DFT results

OH-terminated amorphous Al2O3 (7.2 OH nm⁻²), reaction acetone → C3H5O* + H* (as an enolate), 1.11 nm² supercell by r²SCAN+rVV10 (remark: one patch of a glass that a learned potential made; other bonds change too; the slab has a lower form) -> QTAIM charge of the reacting Al atom at the transition state 2.60 e, QTAIM charge of the reacting C atom at the transition state -0.20 e, QTAIM charge of the reacting H atom at the transition state 0.47 e